Calculated properties

r2SCAN gives gamma-CuTi-type AgZr a formation energy of -0.13 eV/atom.
RPBE+D3 predicts that Bi incorporated on the Te sublattice (Bi(Te)) (site 2 of 2) in monoclinic Mg4S3Te [Pm] (1 in 4) (remark: doubtful) has a net spin moment of the cell of 0.332 μB and a largest spin moment on one atom of 0.110 μB.